- exchange reaction MoO₂I₂(g) + SiH₃N(CH₃)₂(g) → MoO₂(N(CH₃)₂)I(g) + SiH₃I(g): ωB97X-D3(BJ) r(Mo–N) for the bond formed in the first product 1.89 angstrom, Mayer bond order of the first product's new molybdenum–nitrogen bond 1.06, Hirshfeld stockholder charge on the first product's molybdenum atom 0.81 e, new Si–I bond length in the second product 2.42 angstrom, Mayer bond order of the second product's new silicon–iodine bond 1.14, q(Si) (Hirshfeld, second product) 0.28 e
- the gas-phase reaction MoO2Br2 + cyclo[NHSiH2NHSiH2] → MoO2(cyclo[NSiH2NHSiH2])Br + HBr, second reactant: a molecular model of a silazane ring of two Si; surface modeled: silicon nitride: ωB97X-D3(BJ) r(Mo–N) for the bond formed in the first product 1.89 angstrom, Mayer bond order of the first product's new molybdenum–nitrogen bond 1.00, Hirshfeld stockholder charge on the first product's molybdenum atom 0.89 e, new H–Br bond length in the second product 1.42 angstrom, Mayer bond order of the second product's new hydrogen–bromine bond 0.99